First-principles data

compound  symmetry  case  theory  result
ordered Ga0.25Al0.75As0.5P0.25Sb0.25  Pm  (001)-plane biaxial strain: -1%  M11  calculated smallest direct gap 4.988 eV
Ca3 In2 O6  I4/mmm  -  DD-RSH-CAM  calculated smallest direct gap 4.713 eV
ordered Mg0.25Hg0.75S0.25Se0.5Te0.25  Cm  (100)-plane biaxial strain: +1.2%  DFT-HSE06  calculated smallest direct gap 0.722 eV; energy relative to the unstrained cell 2.223 meV/atom; mean in-plane stress, positive in tension 1.029 GPa
ordered In0.2Al0.8Sb0.2As0.8  Imm2  external pressure of 6 GPa  PBEsol+D3(BJ)  calculated smallest direct gap 0.224 eV
ordered AgGaS1.5Te0.5  C2  -  revPBE0  calculated smallest direct gap 2.614 eV; shear modulus (Hill average) 20.03 GPa; Young's modulus (Hill average) 53.16 GPa; Poisson's ratio (Hill average) 0.327; longitudinal speed of sound in a polycrystal 3.973 km/s; transverse speed of sound in a polycrystal 2.014 km/s
AgSnI3  P1  -  DFT-HSE06  calculated smallest direct gap 2.126 eV
CuAl2AsSe2  I-4m2  -  DFT-HSE06  calculated smallest direct gap 1.829 eV
Mg2 O1 S1  Cmmm  -  PBE0  calculated smallest direct gap 3.998 eV